DFT results

At the HSE06 level, W2Mo4RuRh in Pmmm shows a calculated E_gap of 0.0 eV.

At the HSEsol level, Ta4Te5Se3 in Cm shows a calculated E_gap of 0.0 eV.